Calculated properties

## Pt2ZnSn (space group F-43m), at a pressure of 16 GPa
DFT (PBEsol) results
remark: without LO-TO splitting
ω_max(Γ): 192 1/cm

## CaSnO3 (space group Amm2)
DFT-LDA results
enthalpy of formation: -2.43 eV per atom

## NbReS2Se2 (space group P3m1)
PBE+D3(BJ) results
density ρ: 7.324 g/cm³
mean NN distance: 2.467 Å
cell length a: 3.317 Å
cell parameter along the c axis: 11.93 Å
mean distance between the niobium site and the 6 closest atoms: 2.519 Å

## GeSi7 (space group Pm), +1.2% uniaxial strain along [001]
DFT (PBEsol) results
remark: without LO-TO splitting
ω_max(Γ): 495 1/cm

## K2NaGaCl6 (space group Fm-3m)
r2SCAN+D3(BJ) results
calculated E_gap: 3.45 eV

## Hf2ZrTi2N5 (space group R-3m)
WC results
density of electronic states g(E) within roughly 0.2 eV on either side of the Fermi level: 0.392 states/eV per atom

## Ba2TiTaO6 (space group P4/mmm)
vdW-DF-cx results
average volume per atom: 13.2 Å³ per atom

## VFeBr6, isolated sheet, +0.8% equibiaxial in-plane strain
DFT (PBEsol) results
remark: not the ground state
magnetization M: 0.76 μB/atom

## RbAuC2N2 (space group R-3), under biaxial strain of +1.6% in the (0001) plane
HSE06@PBE results
calculated E_gap: 4.36 eV

## CrTaNb2N4 (space group R-3m)
MACE-MPA-0 (machine-learned potential) results
enthalpy of formation: -0.81 eV per atom

## Ca2WN2 (space group C2/m), (100) biaxial strain, ε∥ = +3%, ε⊥ = 0
DFT (PBE) results
mean NN distance: 2.141 Å
minimum first-shell distance around Ca: 2.413 Å
longest Ca bond length in the first coordination shell: 2.736 Å

## Mn2Co4GeSb (space group R-3m), under biaxial strain of -1% in the (0001) plane
DFT-LDA results
lattice strain perpendicular to the (0001) planes: 0.795 %

## ScCdGe (space group P6_3mc)
PW91 results
density of electronic states g(E) within roughly 0.2 eV on either side of the Fermi level: 0.426 states/eV per atom

## BaY2Cr2O7 (space group C2/m)
PBE+U results
highest spin moment of any atom: 2.880 Bohr magnetons

## AlScO3 (space group P3m1)
DFT (PBEsol) results
remark: doubtful
hole effective mass mh* harmonically averaged over directions: 2.703 m_e

## NaLaZr2O6 (space group P4/mmm)
LAK results
remark: doubtful: it includes the strain energy of another functional's geometry
enthalpy of formation: -3.51 eV per atom